crystal, symmetry, case, method, result, experiment
tetragonal IrGa3, "P4_2/mnm, no. 136", -, r²SCAN, mass per unit volume 9.49 g/cc; energy relative to competing phases 31 meV atom⁻¹; cohesive energy of the solid 4.29 eV per atom, -
monoclinic ErV3O9, "C2/c, no. 15", -, r²SCAN, mass per unit volume 3.30 g/cc; energy relative to competing phases 32 meV atom⁻¹, -
AlAs, -, -, r2SCAN+D4, mass per unit volume 3.73 g/cc; energy relative to competing phases -613 meV atom⁻¹, density = 3.76 g/cm³ (zincblende)
rhombohedral In3Se2S2, "R-3m, no. 166", -, r²SCAN, mass per unit volume 4.78 g/cc; energy relative to competing phases 98 meV atom⁻¹; cohesive energy of the solid 3.22 eV per atom; total DOS at the Fermi energy 0.46 per eV per atom, -
tetragonal TiRuGa, "I4mm, no. 107", spin-paired calculation, r²SCAN, mass per unit volume 8.33 g/cc; cohesive energy of the solid 5.17 eV per atom; total DOS at the Fermi energy 1.621 per eV per atom, -
tetragonal YbAgS2, "I4_1/amd, no. 141", -, r2SCAN+rVV10, mass per unit volume 6.95 g/cc; energy relative to competing phases -22 meV atom⁻¹; cohesive energy of the solid 4.29 eV per atom, -
LaPrCr2O6, Pmc21, -, r2SCAN+rVV10, mass per unit volume 6.88 g/cc; energy relative to competing phases -1 meV atom⁻¹, -
monoclinic LaAs2P3, "P2_1/m, no. 11", -, r2SCAN+rVV10, mass per unit volume 4.82 g/cc; energy relative to competing phases 6 meV atom⁻¹; cohesive energy of the solid 4.17 eV per atom; total DOS at the Fermi energy 0.03 per eV per atom, -